[LDA] alpha-GeSe (Pnma) (remark: doubtful: it includes the strain energy of another functional's geometry): E − E_rocksalt = 26.45 meV/atom
[r²SCAN] wurtzite cadmium telluride (P63mc): E − E_rocksalt = -166.6 meV/atom
[LDA (VWN)] zinc-blende lead(II) selenide (remark: doubtful: it includes the strain energy of another functional's geometry): E − E_rocksalt = 301.6 meV/atom
[GGA-PBEsol] PbTe (P63/mmc): E − E_rocksalt = 138.8 meV/atom
[LDA] hexagonal HfC (hafnium monocarbide) (P-6m2) (remark: doubtful: it includes the strain energy of another functional's geometry): E − E_rocksalt = 789.6 meV/atom
[MACE-MPA-0 (machine-learned potential)] GeTe (F-43m) (remark: doubtful: it includes the strain energy of another functional's geometry): E − E_rocksalt = 232.4 meV/atom
[GGA-PBE] rock-salt silver(I) chloride, initialized in the P21/m phase: E − E_rocksalt = 0.11 meV/atom
[r²SCAN] B3 magnesium selenide: E − E_rocksalt = -9.28 meV/atom
[r²SCAN] cubic GeS (germanium monosulfide) (F-43m): E − E_rocksalt = 310.0 meV/atom
[optB88-vdW] tetragonal CuCl (cuprous chloride) (P4/nmm) (remark: doubtful: it relaxed to a cell whose proportions differ from the given one's by over 8%): E − E_rocksalt = -66.25 meV/atom
[GGA-PBE] CsCl-type sodium bromide (Pm-3m): E − E_rocksalt = 148.7 meV/atom
[GGA-PBE] NbN (P63mc) (remark: doubtful: it includes the strain energy of another functional's geometry): E − E_rocksalt = 212.7 meV/atom
[revPBE] hexagonal TiC (titanium monocarbide) (P63/mmc) (remark: doubtful: it includes the strain energy of another functional's geometry): E − E_rocksalt = 225.4 meV/atom
[PET-OMAD-S (machine-learned potential)] TlCl (F-43m): E − E_rocksalt = 107.3 meV/atom
[WC] YN (P-6m2) (remark: doubtful: it includes the strain energy of another functional's geometry): E − E_rocksalt = 474.6 meV/atom
[MACE-MPA-0 (machine-learned potential)] tetragonal GeSb (germanium antimonide) (P4/mmm): E − E_rocksalt = 96.67 meV/atom
[SevenNet-l3i5 (machine-learned potential)] CsCl-type lithium chloride: E − E_rocksalt = 257.6 meV/atom
[PW91] B1 lead sulphide, initialized in the R3m phase (remark: doubtful: it includes the strain energy of another functional's geometry): E − E_rocksalt = -0.02 meV/atom
[PET-OMAD-S (machine-learned potential)] CsCl-type AgBr (Pm-3m): E − E_rocksalt = 188.0 meV/atom
[WC] cubic LuS (lutetium monosulfide) (F-43m) (remark: doubtful: it includes the strain energy of another functional's geometry): E − E_rocksalt = 461.4 meV/atom
[GGA-PBE] hexagonal BaS (barium sulphide) (P63/mmc), starting prototype: wurtzite: E − E_rocksalt = 99.76 meV/atom
[PET-OMAD-S (machine-learned potential)] hexagonal KCl (potassium chloride) (P63/mmc): E − E_rocksalt = 49.78 meV/atom
[GGA-PBEsol] cubic CsCl (cesium chloride) (F-43m): E − E_rocksalt = 100.4 meV/atom
[GGA-PBEsol] hexagonal HfN (hafnium mononitride) (P63mc) (remark: doubtful: it includes the strain energy of another functional's geometry): E − E_rocksalt = 512.4 meV/atom